Calculated properties

We ran r²SCAN+U on MnAlO(PO4) (P21/c) and found that its modulus of rigidity is 38.2 GPa, its tensile modulus is 99.1 GPa, its Poisson ratio is 0.30, its density is 3.05 g/cm^3, its inverse volume compressibility is 78.9 GPa and its universal elastic anisotropy index is 0.62. We ran r²SCAN+rVV10 on Sn₃Sb (P4/mmm) and found that its modulus of rigidity is 23.6 GPa, its tensile modulus is 62.3 GPa, its Poisson ratio is 0.32, its density is 7.01 g/cm^3, its inverse volume compressibility is 58.3 GPa and its universal elastic anisotropy index is 4.3. When Pt2AuAl (P4/mmm) is calculated with r2SCAN meta-GGA, the modulus of rigidity is 55.4 GPa, the tensile modulus is 152 GPa, the Poisson ratio is 0.37, the density is 16.7 g/cm^3, the inverse volume compressibility is 199 GPa and the universal elastic anisotropy index is 0.33. We ran r²SCAN+rVV10 on RbGdTe₄ (P4/nbm) and found that its modulus of rigidity is 19.0 GPa, its tensile modulus is 47.2 GPa, its Poisson ratio is 0.24, its density is 5.90 g/cm^3, its inverse volume compressibility is 28.5 GPa and its universal elastic anisotropy index is 1.3. We ran r2SCAN meta-GGA on MnAuSe₄ (P2/m) and found that its modulus of rigidity is 21.8 GPa, its tensile modulus is 54.4 GPa, its Poisson ratio is 0.25, its density is 6.75 g/cm^3, its inverse volume compressibility is 32.9 GPa and its universal elastic anisotropy index is 1.3. When Bi₃TiTaO₉ (P2₁) is calculated with r2SCAN meta-GGA, the modulus of rigidity is 57.6 GPa, the tensile modulus is 139 GPa, the Poisson ratio is 0.20, the density is 8.91 g/cm^3, the inverse volume compressibility is 77.0 GPa and the universal elastic anisotropy index is 0.36. We ran r2SCAN meta-GGA on Ca₂Mg₃Rh (R3̄m) and found that its modulus of rigidity is 24.6 GPa, its tensile modulus is 62.5 GPa, its Poisson ratio is 0.27, its density is 2.98 g/cm^3, its inverse volume compressibility is 45.9 GPa and its universal elastic anisotropy index is 0.31. When CoSc7Br12 (R-3) is calculated with r²SCAN+rVV10, the modulus of rigidity is 20.3 GPa, the tensile modulus is 49.5 GPa, the Poisson ratio is 0.22, the density is 4.23 g/cm^3, the inverse volume compressibility is 29.4 GPa and the universal elastic anisotropy index is 0.12. We ran r2SCAN meta-GGA on TaCrPd₆ (P4/mmm) and found that its modulus of rigidity is 87.7 GPa, its tensile modulus is 228 GPa, its Poisson ratio is 0.30, its density is 12 g/cm^3, its inverse volume compressibility is 187 GPa and its universal elastic anisotropy index is 0.40. We ran r2SCAN meta-GGA on Ti₃Ru₄Ga (Pmmm) and found that its modulus of rigidity is 109 GPa, its tensile modulus is 282 GPa, its Poisson ratio is 0.30, its density is 9.06 g/cm^3, its inverse volume compressibility is 231 GPa and its universal elastic anisotropy index is 0.18. We ran r2SCAN meta-GGA on Y₃Al₂Ge₄ (C2/m) and found that its modulus of rigidity is 50.6 GPa, its tensile modulus is 125 GPa, its Poisson ratio is 0.24, its density is 5.22 g/cm^3, its inverse volume compressibility is 78.3 GPa and its universal elastic anisotropy index is 0.46. We ran r2SCAN meta-GGA on Ti₂FeNiRh₂Al₂ (P4̄m2) and found that its modulus of rigidity is 60.9 GPa, its tensile modulus is 165 GPa, its Poisson ratio is 0.35, its density is 7.35 g/cm^3, its inverse volume compressibility is 184 GPa and its universal elastic anisotropy index is 6.2.